First-principles data

Compound	System	Method	Remark	avg. bond length (cation layer no. 1 from the surface, top/bottom avg.) [Å]	avg. bond length (cation layer no. 2 from the surface, top/bottom avg.) [Å]	avg. bond length (cation layer no. 3 from the surface, top/bottom avg.) [Å]	avg. bond length (cation layer no. 4 from the surface, top/bottom avg.) [Å]
unsupported (010) nanosheet comprising 8 cationic layers of m-ZrO2 (P21/c)	clean surface	r²SCAN+rVV10	not checked against measurements	2.092	2.145	2.139	2.141